Y$_6$Al$_2$C, slab cut parallel to the (111) plane, approximately 11 Å thick, indexed in the unit cell of the ordered structure by HSE06 -> calculated energy band gap 0.00 eV
CsRbAgAuSSe (P1) by HSE06 (remark: doubtful: the cells may differ in a second way, such as a distortion that only some of them made, so their differences needn't come from the stated change) -> calculated energy band gap 2.67 eV
ScHf$_3$C$_2$S$_2$ (P3m1) by HSE06 -> calculated energy band gap 0.00 eV
SrIrCuZn (R3m) by PBEsol -> calculated energy band gap 0.00 eV